Compound	System	Theory	Remark	Deformation energy of the surface [eV]	E_def(adsorbate) [eV]	Adsorbate-surface interaction energy E_int at the adsorbed geometry [eV]	non-local van der Waals contribution to the adsorption energy [eV]	Zero-point vibrational energy difference upon adsorption [eV]	Highest harmonic vibrational frequency of the adsorbate [cm^-1]
clean Si-Co-Si trilayer-terminated CoSi2(111) with adsorbed H2Se	undissociated, 0.91 molecules/nm²	r2SCAN+rVV10	at best metastable, as a reacted form is lower in r2SCAN+rVV10	0.30	0.02	-1.22	-0.23	0.08	2215